Task: estimate the PBEsol result for the (100) facet of Sr₂Pt₂Sn (C2/c, no. 15) (slab thickness = 9.8 Å).
Answer: work function 2.78 eV

Task: estimate the r²SCAN+SOC result for a Sn substitutional on Sb in Y₄SbAsSe₂ (P2/m, no. 10) (sublattice concentration 1/4).
Answer: density of states within about 0.4 eV of the Fermi level 0.330 states/eV per atom